Relaxed structures from a DFT study of interstitial Cu inside the layer in free-standing monolayer 2H-MoSe2

They can include metastable forms and reference structures, such as a clean host or a free molecule. Learned potentials proposed many of the starting structures, and made any amorphous part.

A slab (CuMo36Se72, charge -1), relaxed in r2SCAN+rVV10:
109
Lattice="19.822 0 0 -9.911 17.1663 0 0 0 19" pbc="T T F"
Se 9.893 1.901 7.709
Se 13.209 1.899 7.709
Se 8.236 4.76 7.707
Se 11.551 4.766 7.688
Se 14.866 4.757 7.706
Se -3.313 7.632 7.695
Se -0.012 7.628 7.73
Se 3.29 7.629 7.73
Se 6.591 7.633 7.698
Se 9.897 7.635 7.681
Se 13.203 7.634 7.68
Se -4.968 10.508 7.693
Se -1.664 10.5 7.698
Se 1.638 10.494 7.702
Se 4.941 10.5 7.699
Se 8.244 10.509 7.696
Se 11.548 10.515 7.702
Se -3.324 13.368 7.74
Se -0.014 13.355 7.706
Se 3.29 13.355 7.707
Se 6.598 13.367 7.743
Se -1.666 16.212 7.738
Se 1.638 16.207 7.706
Se 4.942 16.21 7.74
Se 6.578 1.89 7.778
Se 16.527 1.885 7.78
Se -1.648 4.754 7.766
Se 1.64 4.792 7.771
Se 4.929 4.759 7.767
Se -6.628 13.4 7.77
Se 9.901 13.4 7.772
Se -4.944 16.206 7.765
Se 8.216 16.202 7.761
Se 0.031 1.902 7.973
Se 3.263 1.909 7.96
Se -8.275 16.331 8.037
Mo 9.899 5.728 9.343
Mo 13.203 5.728 9.342
Mo 8.251 8.593 9.344
Mo 11.55 8.587 9.338
Mo 14.849 8.592 9.341
Mo 8.266 2.862 9.381
Mo 11.551 2.862 9.352
Mo 14.837 2.86 9.381
Mo 6.61 5.745 9.373
Mo 16.491 5.744 9.371
Mo -0.002 5.758 9.427
Mo 3.28 5.761 9.428
Mo -1.674 8.602 9.36
Mo 1.639 8.608 9.374
Mo 4.951 8.604 9.361
Mo -3.311 11.438 9.363
Mo -0.012 11.448 9.359
Mo 3.287 11.448 9.36
Mo 6.586 11.438 9.366
Mo 9.886 11.442 9.371
Mo 13.212 11.44 9.369
Mo -4.94 14.314 9.44
Mo -1.644 14.298 9.384
Mo 1.638 14.3 9.365
Mo 4.918 14.297 9.386
Mo 8.212 14.316 9.444
Mo -3.29 17.119 9.443
Mo 6.568 17.112 9.446
Mo 0.005 17.159 9.372
Mo 3.272 17.158 9.373
Mo 4.996 2.901 9.466
Mo 18.109 2.9 9.466
Mo 11.548 14.256 9.467
Mo 1.653 3.082 9.585
Mo -6.359 17.109 9.587
Mo 9.624 17.092 9.586
Cu 1.631 0.93 10.795
Se 9.922 1.91 11.023
Se 13.18 1.91 11.023
Se 8.268 4.785 11.018
Se 11.551 4.779 10.998
Se 14.834 4.784 11.017
Se 9.904 7.635 10.995
Se 13.197 7.635 10.994
Se -3.334 7.656 11.013
Se -0.029 7.691 11.039
Se 3.305 7.693 11.041
Se 6.612 7.657 11.014
Se -4.962 10.476 11.016
Se -1.662 10.497 11.019
Se 1.637 10.509 11.023
Se 4.937 10.498 11.021
Se 8.239 10.477 11.018
Se 11.55 10.475 11.009
Se -3.276 13.315 11.047
Se 0.002 13.339 11.03
Se 3.271 13.339 11.031
Se 1.638 16.201 11.031
Se 6.674 1.907 11.077
Se 16.43 1.905 11.076
Se -1.71 4.846 11.071
Se 4.989 4.847 11.072
Se -6.587 13.29 11.072
Se 6.55 13.314 11.05
Se 9.863 13.291 11.075
Se -1.601 16.191 11.057
Se 4.876 16.19 11.06
Se 1.64 4.954 11.186
Se -4.805 16.125 11.223
Se 8.077 16.121 11.235
Se -0.211 2.088 11.296
Se 3.494 2.077 11.291
Se -8.265 15.952 11.32

A slab (CuMo36Se72, charge -1, net moment 2 μB), relaxed in rev-vdW-DF2:
109
Lattice="19.8217 0 0 -9.9108 17.1661 0 0 0 19" pbc="T T F"
Se 0.238 2.047 7.671
Se 16.278 2.044 7.672
Se 8.258 15.932 7.671
Se -1.652 4.96 7.754
Se -8.09 16.112 7.752
Se 4.786 16.113 7.754
Se 3.385 1.906 7.903
Se 13.132 1.906 7.904
Se 1.694 4.836 7.903
Se 14.824 4.836 7.903
Se -3.318 7.69 7.928
Se 0.015 7.69 7.928
Se -1.651 10.508 7.949
Se -6.559 13.304 7.928
Se -3.286 13.339 7.948
Se -0.017 13.339 7.949
Se 3.256 13.305 7.929
Se 6.568 13.278 7.904
Se 9.95 13.278 7.904
Se -4.893 16.191 7.927
Se 1.589 16.191 7.928
Se 6.631 1.907 7.961
Se 9.887 1.907 7.962
Se 4.975 4.777 7.966
Se 8.259 4.771 7.986
Se 11.543 4.777 7.967
Se 3.318 7.647 7.962
Se 6.612 7.625 7.986
Se 9.906 7.625 7.986
Se 13.2 7.647 7.962
Se -4.948 10.492 7.954
Se 1.645 10.492 7.954
Se 4.946 10.466 7.962
Se 8.259 10.466 7.967
Se 11.572 10.466 7.962
Se -1.652 16.202 7.954
Cu 18.17 0.949 8.164
Mo -1.653 3.113 9.397
Mo -9.687 17.036 9.398
Mo 6.384 17.038 9.398
Mo 1.707 2.89 9.528
Mo 14.811 2.891 9.529
Mo 8.259 14.24 9.529
Mo 4.974 2.855 9.621
Mo 11.544 2.855 9.621
Mo 3.31 5.738 9.621
Mo 13.208 5.738 9.621
Mo -3.283 5.756 9.553
Mo -0.02 5.755 9.553
Mo -4.96 8.597 9.628
Mo -1.652 8.604 9.611
Mo 1.657 8.597 9.628
Mo -6.595 11.429 9.628
Mo -3.3 11.444 9.631
Mo -0.004 11.444 9.631
Mo 3.292 11.429 9.629
Mo 6.595 11.428 9.622
Mo 9.923 11.428 9.622
Mo -8.217 14.303 9.552
Mo -4.934 14.291 9.61
Mo -1.652 14.298 9.631
Mo 1.631 14.291 9.611
Mo 4.914 14.303 9.554
Mo -6.586 17.127 9.552
Mo 3.282 17.128 9.554
Mo -3.287 17.159 9.628
Mo -0.017 17.16 9.628
Mo 8.259 2.858 9.65
Mo 6.608 5.72 9.656
Mo 9.91 5.72 9.656
Mo 4.955 8.581 9.651
Mo 8.259 8.58 9.657
Mo 11.563 8.581 9.651
Se -0.057 1.872 11.009
Se 16.574 1.873 11.011
Se 8.259 16.279 11.009
Se 3.275 1.887 11.237
Se 13.242 1.887 11.238
Se 1.622 4.75 11.238
Se -1.652 4.79 11.24
Se 14.895 4.751 11.238
Se 6.607 13.383 11.239
Se 9.912 13.383 11.238
Se -8.237 16.198 11.241
Se 4.934 16.198 11.241
Se 6.6 1.896 11.311
Se 9.917 1.896 11.311
Se 4.938 4.756 11.306
Se 8.259 4.762 11.329
Se 11.58 4.756 11.306
Se -3.299 7.621 11.27
Se -0.005 7.621 11.27
Se 3.293 7.625 11.311
Se 6.604 7.629 11.329
Se 9.914 7.629 11.329
Se 13.225 7.626 11.311
Se -4.949 10.492 11.308
Se -1.652 10.487 11.303
Se 1.646 10.491 11.309
Se 4.951 10.498 11.312
Se 8.259 10.508 11.306
Se 11.567 10.498 11.311
Se -3.304 13.349 11.303
Se 0 13.349 11.303
Se -6.609 13.357 11.27
Se 3.306 13.356 11.271
Se -4.963 16.208 11.27
Se -1.652 16.203 11.308
Se 1.659 16.208 11.271

A slab (CuMo36Se72, charge -2, net moment 1 μB), relaxed in rev-vdW-DF2:
109
Lattice="19.8217 0 0 -9.9108 17.1661 0 0 0 19" pbc="T T F"
Se 9.903 1.896 7.698
Se 13.223 1.894 7.697
Se 1.651 4.805 7.74
Se 8.238 4.753 7.701
Se 11.562 4.763 7.681
Se 14.886 4.751 7.7
Se -3.295 7.628 7.689
Se 0.003 7.625 7.729
Se 3.301 7.625 7.731
Se 6.597 7.628 7.694
Se 9.907 7.631 7.679
Se 13.216 7.631 7.676
Se -4.952 10.502 7.688
Se -1.647 10.495 7.69
Se 1.652 10.491 7.697
Se 4.949 10.495 7.693
Se 8.253 10.504 7.692
Se 11.56 10.517 7.7
Se -3.305 13.359 7.73
Se 0.001 13.351 7.697
Se 3.302 13.35 7.699
Se 6.606 13.36 7.736
Se -4.923 16.19 7.731
Se -1.658 16.21 7.734
Se 1.652 16.202 7.694
Se 4.963 16.209 7.737
Se 8.221 16.19 7.729
Se 6.579 1.887 7.765
Se 16.55 1.884 7.765
Se -1.624 4.75 7.76
Se 4.929 4.752 7.762
Se -6.61 13.393 7.761
Se 9.907 13.395 7.765
Se 0.062 1.876 7.99
Se 3.255 1.884 7.974
Se -8.262 16.308 8.01
Mo 13.219 5.721 9.349
Mo 11.563 8.586 9.348
Mo 8.275 2.855 9.386
Mo 11.564 2.857 9.357
Mo 14.852 2.85 9.385
Mo -3.311 5.74 9.38
Mo 6.614 5.739 9.384
Mo 9.905 5.72 9.351
Mo 0.023 5.756 9.442
Mo 3.278 5.756 9.444
Mo -4.956 8.585 9.351
Mo -1.659 8.602 9.37
Mo 1.651 8.608 9.388
Mo 4.961 8.604 9.374
Mo 8.258 8.586 9.354
Mo -6.592 11.435 9.379
Mo -3.291 11.432 9.371
Mo 0.002 11.445 9.369
Mo 3.3 11.446 9.371
Mo 6.59 11.431 9.376
Mo 9.893 11.437 9.382
Mo -4.912 14.314 9.444
Mo -1.628 14.29 9.39
Mo 1.651 14.298 9.372
Mo 4.928 14.289 9.394
Mo -3.294 17.114 9.447
Mo 0.022 17.155 9.376
Mo 3.282 17.155 9.377
Mo 5.001 2.891 9.472
Mo 18.124 2.894 9.472
Mo 8.208 14.322 9.452
Mo 11.563 14.252 9.472
Mo 6.599 17.112 9.452
Mo 1.666 3.143 9.59
Mo -6.333 17.044 9.586
Mo 9.625 17.026 9.589
Cu 1.643 0.939 10.703
Se 9.933 1.904 11.042
Se 13.194 1.904 11.043
Se 8.273 4.775 11.041
Se 11.563 4.772 11.018
Se 14.853 4.774 11.037
Se 9.915 7.629 11.017
Se 13.212 7.629 11.016
Se -3.317 7.651 11.038
Se 6.619 7.65 11.041
Se -4.945 10.472 11.039
Se -1.646 10.495 11.045
Se 4.946 10.495 11.05
Se 8.247 10.473 11.043
Se 11.562 10.477 11.033
Se 6.68 1.903 11.101
Se 16.448 1.905 11.102
Se -1.691 4.837 11.097
Se 4.993 4.834 11.1
Se -0.016 7.691 11.067
Se 3.318 7.691 11.068
Se 1.65 10.509 11.051
Se -6.569 13.289 11.095
Se -3.258 13.309 11.07
Se 0.016 13.338 11.053
Se 3.283 13.338 11.056
Se 6.557 13.309 11.075
Se 9.871 13.292 11.098
Se -1.593 16.191 11.071
Se 1.651 16.198 11.053
Se 4.894 16.19 11.075
Se 3.514 2.043 11.31
Se -0.208 2.06 11.315
Se 1.651 4.971 11.251
Se -8.255 15.956 11.324
Se -4.783 16.108 11.265
Se 8.075 16.107 11.282
